DFT results

[PET-OMat-S (machine-learned potential)] Y2In3Ga3N8 [P3m1]: wavenumber of the lowest-lying optical phonon at the Brillouin zone centre (negative if imaginary) = 33.50 cm^-1
[MACE-MPA-0 (machine-learned potential)] Sc3InO [Pmmm]: wavenumber of the lowest-lying optical phonon at the Brillouin zone centre (negative if imaginary) = 104.8 cm^-1
[PBEsol] Rb2NaTlI4 [P2/m]: wavenumber of the lowest-lying optical phonon at the Brillouin zone centre (negative if imaginary) = 22.43 cm^-1, direction-averaged optical dielectric constant = 3.629, n_avg (long-wavelength limit, mean over directions) = 1.905
[PBEsol] Sn7Ge3PbSi [P3m1], 4.5 GPa: wavenumber of the lowest-lying optical phonon at the Brillouin zone centre (negative if imaginary) = 20.64 cm^-1
[AM05] KLi2F3 [Immm]: wavenumber of the lowest-lying optical phonon at the Brillouin zone centre (negative if imaginary) = 127.3 cm^-1
[r2SCAN] Cd2STe [Pmn21]: wavenumber of the lowest-lying optical phonon at the Brillouin zone centre (negative if imaginary) = 33.29 cm^-1
[r2SCAN] Sc4Au3In [R-3m]: wavenumber of the lowest-lying optical phonon at the Brillouin zone centre (negative if imaginary) = 20.61 cm^-1
[AM05] ZnPbF6 [R-3], +3% uniaxial strain along [1-100]: wavenumber of the lowest-lying optical phonon at the Brillouin zone centre (negative if imaginary) = 98.11 cm^-1
[PBEsol] Zr3Rh2In3 [P-62m]: wavenumber of the lowest-lying optical phonon at the Brillouin zone centre (negative if imaginary) = 79.45 cm^-1, ab-plane electron-phonon resistivity at room temperature = 51.79 μΩ cm, phonon-limited resistivity along the c axis at room temperature = 16.66 μΩ cm, dimensionless electron–phonon coupling λel-ph = 0.296, electronic MFP λe (T = 300 K) = 7.622 nm
[r2SCAN] chalcopyrite ZnSiP2 [I-42d], -2% uniaxial strain along [110]: wavenumber of the lowest-lying optical phonon at the Brillouin zone centre (negative if imaginary) = 108.4 cm^-1, direction-averaged optical dielectric constant = 9.518, n_avg (long-wavelength limit, mean over directions) = 3.085; vs lab value: unstrained ZnSiP2 (I-42d): electronic permittivity 9.26 (in the basal plane, 300 K, infrared reflectivity), refractive index 3.31 (at 600 nm, in the basal plane, 300 K)
[PBEsol] YMn2Zn [R3m]: wavenumber of the lowest-lying optical phonon at the Brillouin zone centre (negative if imaginary) = 129.6 cm^-1
[PBEsol] K3VO4 [I-42m], -2% biaxial strain parallel to (001): wavenumber of the lowest-lying optical phonon at the Brillouin zone centre (negative if imaginary) = 63.01 cm^-1, direction-averaged optical dielectric constant = 2.634, n_avg (long-wavelength limit, mean over directions) = 1.623, optical birefringence (extraordinary minus ordinary) = 0.009
[r2SCAN] Cu2CdPbS2Te2 [Fmm2], 2 GPa: wavenumber of the lowest-lying optical phonon at the Brillouin zone centre (negative if imaginary) = 44.42 cm^-1
[r2SCAN] Al3InS6 [Cm], +1% biaxial strain parallel to (001): wavenumber of the lowest-lying optical phonon at the Brillouin zone centre (negative if imaginary) = 61.59 cm^-1, direction-averaged optical dielectric constant = 4.065, n_avg (long-wavelength limit, mean over directions) = 2.016
[PBEsol] YTlSSe [P-6m2], -3.6% uniaxial deformation along [0001]: wavenumber of the lowest-lying optical phonon at the Brillouin zone centre (negative if imaginary) = 39.56 cm^-1, direction-averaged optical dielectric constant = 8.243, n_avg (long-wavelength limit, mean over directions) = 2.871, optical birefringence (extraordinary minus ordinary) = 0.102
[PBEsol] Ca4OS3 [Pmn21]: wavenumber of the lowest-lying optical phonon at the Brillouin zone centre (negative if imaginary) = 41.50 cm^-1, direction-averaged optical dielectric constant = 4.037, n_avg (long-wavelength limit, mean over directions) = 2.009